Simulation summary

According to RPBE on rescaled r²SCAN geometries, C_i diffusion in Rh (space group Fm-3m) (remark: the same calculation in r2SCAN missed its lab check on diffusivities) has a migration barrier for 3D diffusion without ZPE correction of 1.58 eV and an energy barrier to diffusion in 3D with zero-point vibrational energy from r2SCAN of 1.57 eV. At the DFT-r2SCAN level, O_i diffusion in Ni3Si (space group Pm-3m) (remark: not checked against measurements) shows a migration barrier for 3D diffusion without ZPE correction of 0.95 eV and a ZPE-corrected migration barrier for 3D diffusion of 0.88 eV. At the r²SCAN+rVV10 on rescaled r²SCAN geometries level, O_i diffusion in Pd2Si (space group P-62m) (remark: not checked against measurements; reaching this path from the most stable site may cost more) shows a migration barrier for 3D diffusion without ZPE correction of 1.70 eV and an energy barrier to diffusion in 3D with zero-point vibrational energy from r2SCAN of 1.72 eV. At the DFT-r2SCAN level, N_i diffusion in AlRu (space group Pm-3m) (remark: not checked against measurements) shows a migration barrier for 3D diffusion without ZPE correction of 2.04 eV and a ZPE-corrected migration barrier for 3D diffusion of 2.00 eV. According to PBEsol on rescaled r²SCAN geometries, B migration by the interstitial mechanism in Ir (space group Fm-3m) (remark: the same calculation in r2SCAN missed its lab check on diffusivities) has a migration barrier for 3D diffusion without ZPE correction of 2.43 eV and an energy barrier to diffusion in 3D with zero-point vibrational energy from r2SCAN of 2.40 eV. At the PBEsol on rescaled r²SCAN geometries level, O_i diffusion in Ti5Si3 (space group P63/mcm) (remark: not checked against measurements) shows a migration barrier for 3D diffusion without ZPE correction of 4.68 eV and an energy barrier to diffusion in 3D with zero-point vibrational energy from r2SCAN of 4.67 eV. According to r²SCAN+rVV10 on rescaled r²SCAN geometries, H_i diffusion in Ta2N (space group P-31m) (remark: not checked against measurements; reaching this path from the most stable site may cost more) has a migration barrier for 3D diffusion without ZPE correction of 0.86 eV and an energy barrier to diffusion in 3D with zero-point vibrational energy from r2SCAN of 0.96 eV. According to r²SCAN+rVV10 on rescaled r²SCAN geometries, S_i diffusion in Pd (space group Fm-3m) (remark: not checked against measurements; run without spin, though r2SCAN would give the crystal moments) has a migration barrier for 3D diffusion without ZPE correction of 1.13 eV and an energy barrier to diffusion in 3D with zero-point vibrational energy from r2SCAN of 1.11 eV. According to r²SCAN+rVV10 on rescaled r²SCAN geometries, C_i diffusion in AlTi (space group P4/mmm) (remark: not checked against measurements; run without spin, though r2SCAN would give the crystal moments; reaching this path from the most stable site may cost more) has a migration barrier for 3D diffusion without ZPE correction of 2.71 eV and an energy barrier to diffusion in 3D with zero-point vibrational energy from r2SCAN of 2.67 eV. At the DFT-r2SCAN level, B_i diffusion in AlOs (space group Pm-3m) (remark: not checked against measurements) shows a migration barrier for 3D diffusion without ZPE correction of 1.82 eV and a ZPE-corrected migration barrier for 3D diffusion of 1.78 eV. According to DFT-r2SCAN, O_i diffusion in TaN (space group P-62m) (on the way O takes a site of N and pushes that atom out) (remark: not checked against measurements; a lower path may have been missed) has a migration barrier for 3D diffusion without ZPE correction of 4.99 eV and a ZPE-corrected migration barrier for 3D diffusion of 4.95 eV. According to DFT-r2SCAN, H_i diffusion in Nb (space group Im-3m) (remark: this method missed its lab check on activation energies) has a migration barrier for 3D diffusion without ZPE correction of 0.15 eV and a ZPE-corrected migration barrier for 3D diffusion of 0.11 eV. According to DFT-r2SCAN, O_i diffusion in WC (space group P-6m2) (remark: not checked against measurements; a lower path may have been missed) has a migration barrier for 3D diffusion without ZPE correction of 2.89 eV and a ZPE-corrected migration barrier for 3D diffusion of 2.84 eV. At the r²SCAN+rVV10 on rescaled r²SCAN geometries level, F_i diffusion in Pt (space group Fm-3m) (remark: not checked against measurements; run without spin, though r2SCAN would give the crystal moments) shows a migration barrier for 3D diffusion without ZPE correction of 0.71 eV and an energy barrier to diffusion in 3D with zero-point vibrational energy from r2SCAN of 0.70 eV. At the PBEsol on rescaled r²SCAN geometries level, H_i diffusion in TiRu (space group Pm-3m) (remark: not checked against measurements) shows a migration barrier for 3D diffusion without ZPE correction of 0.31 eV and an energy barrier to diffusion in 3D with zero-point vibrational energy from r2SCAN of 0.29 eV. At the PBEsol on rescaled r²SCAN geometries level, H_i diffusion in VSi2 (space group P6222) (remark: not checked against measurements) shows a migration barrier for 3D diffusion without ZPE correction of 0.55 eV and an energy barrier to diffusion in 3D with zero-point vibrational energy from r2SCAN of 0.54 eV.